DFT results

Q: What does LAK on r2SCAN geometries give for a Ga atom (bonded to 4 O at 1.80 to 1.86 Å) in amorphous InGaZnO4 of low density (5.53 g/cm³) (defect-free, quenched sample 1) (remark: such values missed their lab check; a learned potential made the glass)?
A: The NQCC C_Q for Ga-71 is -16.9 MHz.